amorphous InGaZnO_x (In/Ga/Zn molar ratio 3/2/1), O atom (bonded to 2 In and 2 Ga; 2.82 Å from the defect) at an O vacancy holding two H (charge 0; as two H on metals; the missing O was bonded to 2 In, 1 Ga and 1 Zn; nearest metals Zn at 1.7 Å, Ga at 2.0 Å, In at 2.8 Å, In at 2.8 Å and In at 3.2 Å) / r²SCAN (remark: not checked against measurements; a learned potential made the glass; includes a lasting rearrangement of the glass; with the core hole its sign may differ) / initial-state O 1s binding-energy shift (relative to its element's mean in the defect-free film) -0.32 eV / initial-state O 1s binding-energy shift (relative to the same atom without the defect) -0.20 eV